Calculated properties

bare Al(111) surface, Xe atom (no bond to the surface) of reacted XeF2 (split into Xe (with no bond to the surface) and 2 × F (on Al)), adsorbed at a surface density of 0.91 × 10¹⁴ per cm²; r2SCAN on r2SCAN+rVV10 geometries (remark: other products may be lower); Bader charge of Xe (ground state): 0.01 e; Bader charge of Xe (with the core hole, counting its charge): 0.88 e; adsorbate's gain of Bader electrons with the core hole (which overstates the charge transfer): 0.19